Formula  Case  Theory  Remark  Result
monoclinic BiVO4(010)/rhombohedral ZnPdF6(01-12)  -  r2SCAN+rVV10  -  work of separation 0.80 J/m²; shortest distance across 2.04 Å; interface dipole -1.36 eV
cubic AuZn(100)/rhombohedral ZnPdF6(12-32)  -  r2SCAN+rVV10  this method failed a lab check: work of separation  work of separation 3.43 J/m²
Ga0.625Al0.375As/Al0.875In0.125As interface, coherently strained to (001)-oriented GaAs  -  HSE06 + SOC  -  electron barrier from the first layer into the second -0.165 eV; hole barrier from the first layer into the second 0.221 eV; calculated first layer's gap 1.812 eV; calculated second layer's gap 1.869 eV
InAs/Ga0.6875Al0.3125Sb interface, coherently strained to (001)-oriented InAs  -  HSE06 + SOC  -  electron barrier from the first layer into the second 1.200 eV; hole barrier from the first layer into the second -0.504 eV; calculated first layer's gap 0.300 eV; calculated second layer's gap 0.996 eV
La3Ti on amorphous Al2O3  -  r2SCAN with HSE06 band edges  a learned potential made the glass; doubtful  hole barrier 4.954 eV
MoAl5/AlGaN2(000-1) Schottky contact  -  r2SCAN with HSE06 band edges  this method failed its lab check  electron barrier 1.05 eV; hole barrier 3.14 eV
ZrSi2/Si(100) Schottky contact, with Se segregation  -  r2SCAN with HSE06 band edges  this method failed its lab check  electron barrier 0.31 eV; hole barrier 0.80 eV
monoclinic Ag2ZnSiO4(010)/tetragonal ZrO2(100)  -  r2SCAN+rVV10  -  work of separation 1.82 J/m²; shortest distance across 1.95 Å; interface dipole 0.62 eV
CdSe0.625S0.375/AlSb interface, coherently strained to (110)-oriented InAs  -  HSE06 + SOC  -  hole barrier from the first layer into the second -1.400 eV; calculated first layer's gap 1.527 eV; calculated second layer's gap 1.362 eV
PdSe2 monolayer in contact with TaN(100)  -  r2SCAN+rVV10 with HSE06 band edges  the sheet didn't stay whole; this method failed a lab check: a barrier's change between two contacts, against spectra  electron barrier 0.866 eV; hole barrier 1.379 eV
AlAs0.9375P0.0625/Al0.375Ga0.625As0.8125P0.1875 on GaAs(001)  -  HSE06 + SOC  -  electron barrier from the first layer into the second 0.236 eV; hole barrier from the first layer into the second -0.339 eV; calculated first layer's gap 1.987 eV; calculated second layer's gap 1.884 eV
I-42d CuInSe2(110) on I-42d CdSnP2(110)  -  r2SCAN+rVV10  not checked against measurements  valence offset (film less substrate) 0.41 eV; conduction offset (film less substrate) -0.41 eV
orthorhombic Ta3S2(010) contact on c-BN(110)  -  r2SCAN+rVV10 with HSE06 band edges  this method failed a lab check: a barrier's change between two metals on one substrate  electron barrier 2.77 eV; hole barrier 3.02 eV
orthorhombic BiVO4(010)/X1-La2SiO5(100)  -  r2SCAN+rVV10  -  work of separation 1.04 J/m²; shortest distance across 2.15 Å; interface dipole 1.74 eV
R-3m PdCoO2(01-12) on P63/mmc CuScO2(10-10)  -  r2SCAN+rVV10  -  shortest distance across 1.94 Å; interface dipole 0.74 eV
rhombohedral MoS2(0001)/hexagonal Na3P(0001)  -  r2SCAN+rVV10  -  work of separation 0.49 J/m²; shortest distance across 2.80 Å; interface dipole 2.10 eV
P-4m2 HgCdTe2(100) [zincblende (110)] on P4/nmm SrTiN2(001)  -  r2SCAN+rVV10 with HSE06 band edges  -  valence offset (film less substrate) -0.47 eV; conduction offset (film less substrate) -1.95 eV
tetragonal InGaAs2(100) [zincblende (110)]/tetragonal CuGaTe2(110) heterointerface  -  HSE  not checked against measurements  valence offset (film less substrate) -0.25 eV; conduction offset (film less substrate) -0.87 eV
hexagonal AlN(11-20)/tetragonal TiAl(101)  -  r2SCAN+rVV10  this method missed its lab check  static permittivity of the film's bulk crystal along the normal 7.74; electronic permittivity of the film's bulk crystal along the normal 4.19
fcc Cu(111)/hexagonal Ta5N6(0001)  -  r2SCAN+rVV10  -  work of separation 2.71 J/m²; shortest distance across 2.68 Å; contact potential 0.81 eV
P-4m2 Ga2AsP(112) [zincblende (110)] on Pnma GdScO3(100)  -  r2SCAN+rVV10  -  work of separation 1.39 J/m²; shortest distance across 1.92 Å; interface dipole 1.30 eV
orthorhombic InSbS3(001)/orthorhombic MoO3(100) heterointerface  -  r2SCAN+rVV10 with HSE06 band edges  -  valence offset (film less substrate) 2.47 eV; conduction offset (film less substrate) 1.41 eV
orthorhombic RuAs2(101)/cubic ErNiSb(100)  -  r2SCAN+rVV10  -  work of separation 2.38 J/m²; shortest distance across 2.37 Å; interface dipole 1.24 eV
monolayer MoSSe (S side down) on CoSi2(111)  -  r2SCAN+rVV10  -  unrelaxed work of separation 0.420 J/m²; spacing 2.873 Å; work function of the contact 5.274 eV; change of vacuum level on adding the sheet -0.810 eV
P63mc CdS(10-10) on P4mm BaTiO3(100)  -  r2SCAN+rVV10  -  work of separation 0.72 J/m²; shortest distance across 2.22 Å; interface dipole 0.85 eV
In0.5625Al0.4375As0.5625Sb0.4375/InAs0.5P0.25Sb0.25 interface, coherently strained to (001)-oriented GaSb  -  HSE06 + SOC  -  electron barrier from the first layer into the second -0.600 eV; hole barrier from the first layer into the second -0.074 eV; calculated first layer's gap 0.896 eV; calculated second layer's gap 0.222 eV
In0.75Al0.1875Ga0.0625As0.625Sb0.375/In0.25Al0.1875Ga0.5625Sb interface, coherently strained to (110)-oriented GaSb  -  HSE06 + SOC  -  electron barrier from the first layer into the second 0.661 eV; hole barrier from the first layer into the second -0.411 eV; calculated first layer's gap 0.456 eV; calculated second layer's gap 0.706 eV
tetragonal AgInS2(101)/tetragonal ZnSiAs2(101) heterointerface, coincidence cell 2  -  r2SCAN+rVV10 with dielectric-dependent hybrid r2SCAN band edges  this method missed its lab check  valence offset (film less substrate) -0.51 eV; conduction offset (film less substrate) -0.53 eV
crystalline NbRh/HfO2, with 7 O/nm² at the interface  -  r²SCAN  a learned potential made the glass  work function of the parted electrode 5.341 eV; unrelaxed work of separation 3.686 J/m²
Al(111) on LiTaO3(11−20) (lithium niobate structure)  -  r2SCAN+rVV10  -  spacing 1.88 Å
P6/mmm TaB2(10-12) on Pm-3m PbTiO3(100)  -  r2SCAN+rVV10  -  shortest distance across 1.98 Å; interface dipole 0.03 eV
carbon substituted for nitrogen at the interface of Al0.25Ga0.75N grown on GaN(0001)  sheet concentration of 2.85×10¹⁴ atoms/cm²  HSE  -  energy relative to the main interface site (in place of N, in the interior of GaN) 0.01 eV; energy relative to the main interface site (in place of N, in the fourth atomic layer of GaN) 0.00 eV; energy relative to the main interface site (in place of N, in the second atomic layer of GaN) 0.01 eV; energy relative to the main interface site (in place of N, in the interior of Al0.25Ga0.75N) 0.32 eV